Compound, Space group, Case, Theory, Remark, Result
Cu2O(100) with 5.6 bridging OH/nm² (model of native copper oxide), -, "reaction RuCp2 → C10H9Ru* + H* (by C-H scission, and then H2O leaves to the gas, taking the surface's OH with it; RuCp2 = bis(cyclopentadienyl)ruthenium), 1.43 nm² cell", r2SCAN+rVV10, not checked against measurements, overall energy change of reaction from isolated reactants to isolated products -0.43 eV
gas-phase dissociation Si(NH2)(OMe)⁺ → Si(OMe) + NH2⁺, -, -, ωB97M-V//ωB97X-D3(BJ), not checked against measurements, dissociation energy D_0 7.24 eV
"hydroxylated bixbyite Y2O3(111), with 3.1 bridging OH per nm², after adsorbing 4.1 HF per nm²", -, 1.94 nm² cell, r2SCAN+rVV10, -, number of back bonds broken in the simulation cell 0.0
gas-phase ion-pair formation e⁻ + NEtMe2 → CH2NMe2⁺ + CH3⁻ + e⁻, -, parent molecule: ethyldimethylamine, ωB97M-V//ωB97X-D3(BJ), not checked against measurements, minimum energy thermochemically required for the reaction at 0 K 8.86 eV
gas-phase oxidative addition Ru(cymene) + SiH4 → RuH(cymene)(SiH3), -, cymene: p-cymene, r2SCAN-D4//ωB97X-D3(BJ) (ωB97X-V for some structures), the same calculation in ωB97M-V missed its lab check on transition metals' reaction enthalpies, Δ_rH(298 K) -261.0 kJ/mol
"oxygen vacancy in amorphous mixed In–Ga oxide, metal ratio In:Ga = 3:1", -, mean over samples, HSE06 (relaxed in HSE06) + transition-state theory with r2SCAN prefactors, a learned potential made the glass; not checked against measurements, "E_a(D) of the defect (q = +2, 100–400 °C) 1.43 eV"
H/Si(100)-(2×1) with H-Si-Si-H dimers, -, "etch step (*Si)2(*SiH)SiH + HCl(g) → (*Si)(*SiH)SiHCl + *SiH (HCl breaking the Si-Si back bond; biaxially strained by -2%), 1.14 nm² cell", r2SCAN+rVV10, -, length of the newly formed Si–Cl bond in the product 2.08 Å; length of the newly formed Si–H bond in the product 1.48 Å
the gas-phase reaction Zr(OtBu)4 → Zr(OtBu)3 + OtBu, -, -, PBE0-D3(BJ), not checked against measurements, enthalpy of bond dissociation at 298 K 467.5 kJ/mol; entropy of reaction at 298 K and 1 bar 184 J/(mol K)
LaIn3, Pm-3m, r2SCAN structure, LAK, -, "ballistic-limit conductance per cross-sectional area, current crossing the (001) plane 0.602 ×10¹⁵ S/m²; ballistic-limit conductance per cross-sectional area, current crossing the (110) plane 0.606 ×10¹⁵ S/m²; ballistic-limit conductance per cross-sectional area, current crossing the (111) plane 0.592 ×10¹⁵ S/m²"
Cl_1 on clean AlN(10-10), -, -, transition-state theory on r2SCAN+rVV10, this method missed its lab check on barriers, "rate constant k_hop(25 °C) per path, second easiest direction 2.3e-17 s⁻¹; rate constant k_hop(100 °C) per path, second easiest direction 1.8e-11 s⁻¹; rate constant k_hop(250 °C) per path, second easiest direction 9.8e-05 s⁻¹; rate constant k_hop(400 °C) per path, second easiest direction 0.53 s⁻¹"
5-layer stack of BN in Ab Bc Cb Bc Cb stacking, -, "sites lettered from the bottom, anions in capitals", optB86b-vdW, not checked against measurements, VBM relative to the vacuum level above -5.864 eV; conduction band edge with respect to the vacuum level above the slab -1.772 eV
single Ta atom adsorbed on the fcc Cu(111) surface in each periodic cell, -, 89 Å² surface cell, LAK + Boltzmann transport, the same calculation in r2SCAN missed its lab check; a lower electronic state was found but not used, "surface diffuseness 1 − p (0 = fully specular) 0.739; one surface's contribution to (ρ − ρ_0)d in a thick film 8.68 μΩ cm nm; diffuse scattering cross section per defect 47.5 Å²; resistivity-thickness product increment from surface defects, per unit areal density (1 nm⁻²), referenced to the clean surface 5.57 μΩ cm nm"
hydroxylated monoclinic HfO2(-111) slab carrying 2.3 bridging and 2.3 terminal OH groups per square nanometer, -, "band of the bend of OH bonded to two Hf (one mode per cell) at the reacting site after the step OH* + CF3COOH → O2CCF3* + H2O, 1.3 nm² cell", PBEsol, such values missed their lab check in r2SCAN+rVV10; the product may have lower forms, harm. freq. 751 cm-1
H interstitial in amorphous In-Ga-Zn-O (In:Ga:Zn = 2:1:3), -, -, HISS, "a learned potential made the glass; not checked against measurements; some of its traps are shallow in r2SCAN, and may ionise in a larger cell", standard deviation over sites of the energy difference ΔE (hydroxyl adjacent to two trapped electrons minus hydride) at charge -1 0.50 eV
V_O–N complex near the a-SiO2/a-InGaZnO4 interface, -, 0.8 Å into the amorphous InGaZnO4 from interface 1, TASK, one site in one model; a metastable level in HSE06; the glass itself may hold the carrier; includes a wider rearrangement of the stack; the same calculation in HSE06 missed its lab check, thermodynamic transition level ε(+3/+2) relative to the valence band maximum of amorphous InGaZnO4 2.06 eV; thermodynamic transition level ε(+2/+1) relative to the valence band maximum of amorphous InGaZnO4 0.57 eV
β-Ga2O3, C2/m, "vacancy of O, on the O site with 3 Ga neighbours at a mean 1.91 Å, net spin 0 μB at charge +2 and 1 μB at charge +1, in a metastable form at charge +2", DD-r2SCAN, one charge is never the lowest (negative U), configuration-coordinate difference ΔQ between the q = +2 and q = +1 equilibrium geometries 8.62 amu^½ Å; largest single-atom relaxation between charge states +2 and +1 0.97 Å